{"formula": "ordered SnSe1.25S0.75", "sg": "Cm", "xc": "DFT-LDA", "remark": "doubtful: it includes the strain energy of another functional's geometry", "ΔH_f [eV/atom]": -0.38}
{"formula": "Cu5Al3", "sg": "P-6m2", "xc": "r2SCAN meta-GGA", "remark": "doubtful: it includes the strain energy of another functional's geometry", "ΔH_f [eV/atom]": -0.14}